[r2SCAN] ordered TiS₀.₂₅Se₁.₇₅, 2D slab (remark: doubtful): DOS near E_F (about ±0.2 eV) = 0.152 states/eV per atom
[PBE] ordered Sn₀.₅Si₀.₅O₂ (space group P2₁, #4), +0.75% uniaxial strain along [001]: effective mass of electrons = 0.62 m₀
[r2SCAN] RbCrAsO₄ (space group P-1, #2): largest local spin magnetic moment μ_spin = 3.720 μ_B
[PET-OMat-S (machine-learned potential)] SrAg₂Ga (space group R-3m, #166): bulk elastic modulus = 42 GPa